First-principles data

formula  space group  case  theory  remark  result
AgAu3O2  R-3m  -  rSCAN  doubtful: it includes the strain energy of another functional's geometry  formation energy 0.01 eV/atom
GeTiO₄  P6₃mc, hexagonal  -  HSEsol  -  calculated smallest direct gap 6.076 eV
Ta₂AsP  Imm2, orthorhombic  ε_biax = -1% in the (001) plane  DFT (PBE)  -  calculated band gap 0.00 eV
HfTi₇N₈  P2/m, monoclinic  ε_biax = -1% in the (100) plane  DFT (PBEsol)  -  longest distance from Ti to its first shell of neighbours 2.172 Å; strain normal to the (100) plane 0.623 %
pyrite-type PdSb₂  -  -  DFT-LDA  without LO-TO splitting  highest zone-center phonon frequency 203 cm-1
Ge₅SnN₈  I4̄, tetragonal  -  GLLB-SC  doubtful  hole mass (harmonic mean over directions) 1.879 m_e
VWS₂Se₂  -  2D form  PET-OMat-S (machine-learned potential)  -  formation energy -0.75 eV/atom
SrCo₂P₂  I4/mmm, tetragonal  uniaxial strain ε = +1.6% along [001]  DFT-LDA  -  density of states within about 0.2 eV of the Fermi level 0.897 states/eV per atom; largest spin moment on one atom 0.000 μB
MgZn₃O₄  Pmm2, orthorhombic  ε_biax = +0.75% in the (001) plane  rigid-ion Morse (force field)  -  volume 11.8 Å³/atom
M'-LuTaO₄  P2/c, monoclinic  uniaxial strain ε = -1% along [010]  HSE06@PBE  -  calculated band gap 6.00 eV
LiPt2Sn  Fm-3m  -  r2SCAN+rVV10  -  density of states within about 0.2 eV of the Fermi level 0.405 states/eV per atom; mean Fermi velocity 8.543 10⁵ m/s
Ge4HfSnO8  P2/m  -  MACE-MPA-0 (machine-learned potential)  doubtful: it relaxed to a cell whose proportions differ from the given one's by over 8%  volume 15.6 Å³/atom